Simulation summary

crystal  system  theory  remark  result
RuCl2(CO)3 on Zn-precovered Ru(0001) (15.7 Zn/nm²)  slab cell with a surface area of 1.59 nm²  RPBE//rev-vdW-DF2  the same calculation in rev-vdW-DF2 missed its lab check on clean surfaces; it may split as it lands  adsorption energy (negative if bound) -0.77 eV
N2 adsorbed on aminated monoclinic HfO2(001), with 3.8 bridging NH2 and 3.8 bridging OH per nm²  coverage 0.95 per nm², intact  RPBE-D3//r²SCAN+rVV10  not checked against measurements; the surface is metastable, as it has a lower form  adsorption energy (negative if bound) -0.11 eV
SiCl4 at the Si-terminated (111) surface of CoSi2 precovered by 3.4 acac per nm²  1.49 nm² cell, acac: acetylacetonate  RPBE//rev-vdW-DF2  the same calculation in rev-vdW-DF2 missed its lab check on clean surfaces; the surface itself rearranges; the layer rearranges into a lower form than its reference; the layer has a lower arrangement that the search missed  adsorption energy (negative if bound) 0.18 eV
Si2H6 adsorbed on the PF3-precovered Si-terminated NiSi2(111) surface (1.7 PF3/nm²)  slab cell with a surface area of 1.15 nm²  RPBE//rev-vdW-DF2  the same calculation in rev-vdW-DF2 missed its lab check on clean surfaces  adsorption energy (negative if bound) 0.20 eV; change in adsorption energy from the clean surface (positive if weaker) 0.00 eV
MoO2Cl2 on fluorinated anatase-phase TiO2(001) carrying 4.7 singly bonded terminal F per nm²  adsorbed as the whole molecule, 0.78 per square nanometre  rev-vdW-DF2//r²SCAN+rVV10  not checked against measurements; the real surface's reconstruction is left out  adsorption energy (negative if bound) -1.05 eV
Mo(PF3)6* on PF3-precovered Mo(110), 1.7 PF3 nm⁻²  slab cell with a surface area of 1.75 nm²  RPBE//rev-vdW-DF2  the same calculation in rev-vdW-DF2 missed its lab check on clean surfaces  adsorption energy (negative if bound) 0.32 eV; change in adsorption energy from the clean surface (positive if weaker) -0.05 eV
Ir(hfac)(CO)2 adsorbed on Ir(111) precovered with 1.2 hfac per nm²  1.61 nm² cell, hfac: hexafluoroacetylacetonate  r²SCAN+rVV10//rev-vdW-DF2  the same calculation in rev-vdW-DF2 missed its lab check on clean surfaces  adsorption energy (negative if bound) -3.51 eV; change in adsorption energy from the clean surface (positive if weaker) 0.10 eV
GaMe3 adsorbed on α-cristobalite SiO2(101) with 4.9 Si-H per nm²  adsorbed as the whole molecule, 0.61 per square nanometre  HSE06-D3//r²SCAN+rVV10  not checked against measurements  adsorption energy (negative if bound) -0.53 eV
BF3 on the GaN(0001) surface with 3/4 ML NH2 and 1/4 ML NH3 on the top Ga atoms  adsorbed as the whole molecule, 0.95 per square nanometre  r²SCAN+rVV10  not checked against measurements; the slab has an unscreened polarization field  adsorption energy (negative if bound) -1.22 eV
Cl adsorbed on the Co/Si-terminated (100) surface of CoSi with 15.4 preadsorbed H atoms per nm²  slab cell with a surface area of 1.17 nm²  r²SCAN+rVV10//rev-vdW-DF2  the same calculation in rev-vdW-DF2 missed its lab check on clean surfaces; the slab's lower magnetic state isn't used  adsorption energy (negative if bound) -2.99 eV; change in adsorption energy from the clean surface (positive if weaker) 0.55 eV
CH4 adsorbed on bare Si(111), with adatoms and rest atoms (2×2)  adsorbed as the whole molecule, 0.65 per square nanometre  ωB97M-V//r²SCAN+rVV10  the same calculation in r2SCAN+rVV10 missed its lab check  adsorption energy (negative if bound) -0.24 eV
Ni(EtCp)2 adsorbed on Al-terminated Ni2Al3(10-11)  -  optB88-vdW//rev-vdW-DF2  the same calculation in rev-vdW-DF2 missed its lab check  adsorption energy (negative if bound) -2.19 eV; formation energy (against Ni(s), CH4(g) and H2(g)) 12.86 eV
adsorbed H2O on RhAl(110) (mixed Al/Rh termination, AlCl precoverage 3.0 nm⁻²)  slab cell with a surface area of 1.01 nm²  optB88-vdW//rev-vdW-DF2  the same calculation in rev-vdW-DF2 missed its lab check on clean surfaces; the search may have missed a lower arrangement of the layer  adsorption energy (negative if bound) -0.74 eV; change in adsorption energy from the clean surface (positive if weaker) -0.19 eV
RuCp2 adsorbed on fluorinated bixbyite Y2O3(111), with 9.3 F per nm²  adsorbed as the whole molecule, 0.52 per square nanometre  ωB97M-V//r²SCAN+rVV10  not checked against measurements; one of several forms of this termination  adsorption energy (negative if bound) -0.64 eV
Rh(acac)3(ads) on Rh(111) at a precoverage of 11.4 Al nm⁻²  1.57 nm² cell, acac: acetylacetonate  optB88-vdW//rev-vdW-DF2  the same calculation in rev-vdW-DF2 missed its lab check on clean surfaces; the surface itself rearranges; the layer has a lower arrangement that the search missed; the search may have missed a lower arrangement of the layer  adsorption energy (negative if bound) -3.73 eV; change in adsorption energy from the clean surface (positive if weaker) -1.22 eV
SiH3N(CH3)2 on the Si-terminated (112) surface of tetragonal MoSi2 bearing 4.0 N(CH3)2 species per nm²  slab cell with a surface area of 1.24 nm²  rev-vdW-DF2  this method missed its lab check on clean surfaces  adsorption energy (negative if bound) -0.37 eV
Si2Cl6 on Mo3Si(110) with Si termination and an F precoverage of 14.8 per nm²  slab cell with a surface area of 1.35 nm²  rev-vdW-DF2  this method missed its lab check on clean surfaces; the surface itself rearranges; the layer rearranges into a lower form than its reference; may include a further rebuilding of the surface  adsorption energy (negative if bound) -0.40 eV
Al(acac)Cl2 on the Al-terminated NiAl(100) surface  acac: acetylacetonate  RPBE//rev-vdW-DF2  the same calculation in rev-vdW-DF2 missed its lab check; an adsorbate has partly split  adsorption energy (negative if bound) -1.57 eV; formation energy (against Al(s), CH4(g), H2O(g), HCl(g) and H2(g)) 0.67 eV